Calculated properties

HSE06+BSE run on K2LaYO4 in P2/m finished: refractive index at 589 nm including excitonic effects = 1.993
G0W0+BSE run on sinoite (Si2N2O), biaxial ε∥ = +1.6%, (100) plane finished: refractive index at 589 nm including excitonic effects = 1.851 [experimental value: unstrained Si2N2O (sinoite, Cmc21): refractive index 1.855 (at 589 nm, middle principal value)]
HSE06+BSE run on Na2BrCl in P4/mmm, superlattice period 3 + 3 finished: refractive index at 589 nm including excitonic effects = 1.862
G0W0+BSE run on CaTi2O4-type MgAl2O4, [001] axis strained uniaxially by +0.5% finished: refractive index at 589 nm including excitonic effects = 1.767 [experimental value: unstrained MgAl2O4 (spinel, Fd-3m): refractive index 1.717 (at 589 nm, natural)]